Computed values

r2SCAN+rVV10 predicts that a free-standing Hf$_{0.5}$Zr$_{0.5}$O$_2$ slab (parent phase: polar orthorhombic Pca21, orientation: (010), cation layers: 2) ([001] polar axis, Hf and Zr on alternating atomic planes, H$_2$O adsorbed on both surfaces at 2 per 27 Å² each) (remark: not checked against measurements; the bare film is only metastable; sensitive to the arrangement of H) has an ionisation potential shift relative to the clean slab (measured from the bulk valence band maximum, averaged over the two faces) of -0.26 eV.